Calculated properties

With r2SCAN+rVV10, we obtain for a shorted capacitor of wurtzite Al0.67Sc0.33N (0001) between Mo(110) electrodes (8 cation planes thick, ordered alloy with zigzag chains of the rarer cation, bcc Mo strained to fit the film, abrupt single-domain model, polarized from bottom to top, with one N moved from the film's outermost layer into the electrode at the bottom interface, one per 83 Å², neutral cell, planes counted from the interface that the polarization points away from) (remark: not checked against measurements) a mean cation Bader charge in cation plane 7 of 2.22 e and a mean cation Bader charge in cation plane 8 of 2.04 e.

With r2SCAN+rVV10, we obtain for a short-circuited Pt(111)/wurtzite Al0.67Sc0.33N(0001)/Pt(111) capacitor (8 cation planes thick, ordered alloy with zigzag chains of the rarer cation, fcc Pt strained to fit the film, abrupt single-domain model, with Ru in place of the metal of the electrode's first plane at its top interface, polarized toward the top interface, planes counted from the interface that the polarization points away from) (remark: not checked against measurements) a mean cation Bader charge in cation plane 7 of 2.23 e and a mean cation Bader charge in cation plane 8 of 2.13 e.

Calculations on (0001)-oriented wurtzite Al0.67Sc0.33N between short-circuited titanium-terminated TiN(111) electrodes (8 cation planes thick, ordered alloy with zigzag chains of the rarer cation, rock-salt TiN strained to fit the film, single domain, with Al in place of the metal of the electrode's first plane at its top interface, polarized away from the top interface, planes counted from the interface that the polarization points away from) with r2SCAN+rVV10 (remark: not checked against measurements; the electrode is strained by up to 5.6%; an interface reacted) yield a mean cation Bader charge in cation plane 7 of 2.22 e and a mean cation Bader charge in cation plane 8 of 1.72 e.

Calculations on a shorted capacitor of polar (Pca21) Hf0.5Zr0.5O2 (001) on Ti-ended TiN(111) and under Nb-ended NbN(111) (8 cation planes thick, ordered alloy, rock-salt TiN and rock-salt NbN strained to fit the film, abrupt single-domain model, polarization counted from cubic fluorite, polarized away from the top interface, planes counted from the interface that the polarization points away from) with r2SCAN+rVV10 (remark: not checked against measurements; an electrode reconstructed; the film became distorted at an interface) yield a mean cation Bader charge in cation plane 7 of 2.54 e and a mean cation Bader charge in cation plane 8 of 1.96 e.

With r2SCAN+rVV10, we obtain for a shorted capacitor of tetragonal (P4mm) PbTiO3 (001) between RuO2-ended SrRuO3(001) electrodes (17 cation planes thick, ending in PbO, cubic perovskite SrRuO3 strained to fit the film, abrupt single-domain model, with La in place of all the outermost cations at its top interface, polarized away from the top interface, planes counted from the interface that the polarization points away from) (remark: not checked against measurements) a mean cation Bader charge in cation plane 7 of 1.43 e, a mean cation Bader charge in cation plane 8 of 2.30 e, a mean cation Bader charge in cation plane 9 of 1.43 e, a mean cation Bader charge in cation plane 10 of 2.30 e, a mean cation Bader charge in cation plane 11 of 1.43 e and a mean cation Bader charge in cation plane 12 of 2.30 e.

With r2SCAN+rVV10, we obtain for a shorted capacitor of wurtzite Al0.67Sc0.33N (0001) between Au(001) electrodes (8 cation planes thick, ordered alloy with zigzag chains of the rarer cation, fcc Au strained to fit the film, abrupt single-domain model, planes counted from the interface that the polarization points away from) (remark: not checked against measurements) a mean cation Bader charge in cation plane 7 of 2.24 e and a mean cation Bader charge in cation plane 8 of 2.20 e.

With r2SCAN+rVV10, we obtain for a short-circuited Pt(111)/wurtzite AlN(0001)/Pt(111) capacitor (8 cation planes thick, fcc Pt strained to fit the film, abrupt single-domain model, with 1 N removed and 1 O added for each outermost cation at its top interface, polarized toward the top interface, planes counted from the interface that the polarization points away from) (remark: not checked against measurements; an electrode reconstructed) a mean cation Bader charge in cation plane 7 of 2.41 e and a mean cation Bader charge in cation plane 8 of 2.29 e.

With r2SCAN+rVV10, we obtain for a shorted capacitor of wurtzite Al0.86Sc0.14N (0001) between N-ended MoN(0001) electrodes (8 cation planes thick, ordered alloy with zigzag chains of the rarer cation, NiAs-type MoN strained to fit the film, abrupt single-domain model, planes counted from the interface that the polarization points away from) (remark: not checked against measurements; an electrode reconstructed) a mean cation Bader charge in cation plane 7 of 2.32 e and a mean cation Bader charge in cation plane 8 of 2.34 e.

Calculations on a shorted capacitor of polar (Pca21) ZrO2 (001) between Mo(110) electrodes (8 cation planes thick, bcc Mo strained to fit the film, abrupt single-domain model, polarization counted from cubic fluorite, with 1/2 H added for each outermost cation at its top interface, polarized away from the top interface, planes counted from the interface that the polarization points away from) with r2SCAN+rVV10 (remark: not checked against measurements) yield a mean cation Bader charge in cation plane 7 of 2.67 e and a mean cation Bader charge in cation plane 8 of 2.28 e.

Calculations on a short-circuited Ir(111)/wurtzite Al0.67Sc0.33N(0001)/Ir(111) capacitor (8 cation planes thick, ordered alloy with zigzag chains of the rarer cation, fcc Ir strained to fit the film, abrupt single-domain model, polarized from bottom to top, with one N moved from the film's outermost layer into the electrode at the bottom interface, one per 55 Å², neutral cell, planes counted from the interface that the polarization points away from) with r2SCAN+rVV10 (remark: not checked against measurements) yield a mean cation Bader charge in cation plane 7 of 2.22 e and a mean cation Bader charge in cation plane 8 of 2.17 e.

With r2SCAN+rVV10, we obtain for a shorted capacitor of wurtzite GaN (0001) between LaO-ended LaNiO3(001) electrodes (8 cation planes thick, cubic perovskite LaNiO3 strained to fit the film, single domain, planes counted from the interface that the polarization points away from) (remark: not checked against measurements; an electrode reconstructed; an interface reacted) a mean cation Bader charge in cation plane 7 of 1.61 e and a mean cation Bader charge in cation plane 8 of 1.45 e.